1. AgTlSnCl₆ (No. 149): LAK (remark: doubtful: it includes the strain energy of another functional's geometry) formation energy -1.2 eV per atom
2. Nb2V2CN3 (P3m1): DFT (PBEsol) formation energy -0.9 eV per atom
3. Pd₅Sn (No. 155): vdW-DF3-opt2 formation energy -0.3 eV per atom
4. ZrTiZnGa (No. 119): DFT (PBEsol) formation energy -0.4 eV per atom
5. MgSiAs2 (Pna21): r2SCAN+D3(BJ) formation energy -0.4 eV per atom
6. Ta₄CoCuAl₄ (No. 38): DFT-LDA (remark: doubtful: it includes the strain energy of another functional's geometry) formation energy -0.2 eV per atom
7. BaMg₃SnN₄ (No. 8): PET-OMat-S (machine-learned potential) formation energy -0.6 eV per atom
8. MgTl₂O₂ (No. 166): rev-vdW-DF2 formation energy -1.5 eV per atom
9. Ti2VC (P63/mmc): vdW-DF-cx formation energy -0.4 eV per atom
10. Zr6AgP2 (P-62m): WC (remark: doubtful: it includes the strain energy of another functional's geometry) formation energy -0.7 eV per atom
11. Ta₄Ru₃ (No. 191): HSE06 hybrid DFT (remark: doubtful: it includes the strain energy of another functional's geometry) formation energy -0.2 eV per atom
12. BaYAgSe₃ (No. 63): r2SCAN+D3(BJ) formation energy -1.8 eV per atom
13. H₂Sb₂ZrO₆ (No. 164): r2SCAN+D3(BJ) formation energy -1.5 eV per atom
14. Ba6SeSTe4 (C2/m): r2SCAN meta-GGA formation energy -2.2 eV per atom
15. K₂TlTaSe₄ (No. 121): rev-vdW-DF2 formation energy -1.0 eV per atom
16. Ba₂NiLi (No. 160): TPSS (remark: doubtful: it includes the strain energy of another functional's geometry) formation energy 0.1 eV per atom